{"compound": "Co(SO4)2", "space_group": "P1", "method": "HSE", "sizes of the largest moments within atomic spheres (Co) [μB]": 3.08, "sizes of the largest moments within atomic spheres (O) [μB]": 0.49}
{"compound": "K2Ac2PaTe6", "space_group": "C2/m", "method": "r²SCAN+rVV10", "electron density of states mass [m_e]": 5.6, "effective density of conduction states at 300 K [per cm³]": 3.3e+20, "distance to the next conduction band of its spin [eV]": 0.00, "distance to the conduction bottom of the other spin [eV]": 0.19, "hole density of states mass [m_e]": 15, "effective density of valence states at 300 K [per cm³]": 1.5e+21}
{"compound": "Ba2SrV2O8", "space_group": "R-3m", "method": "r²SCAN", "formation energy [eV/atom]": -3.12}
{"compound": "Ta6O13(TeO3)2", "space_group": "P6_3/m", "method": "r²SCAN+rVV10", "gap slope with pressure [meV/GPa]": -8.6, "theoretical gap slope with log volume [eV]": 0.94, "theoretical least direct gap slope with log volume [eV]": 2.11, "hydrostatic bulk modulus [GPa]": 109}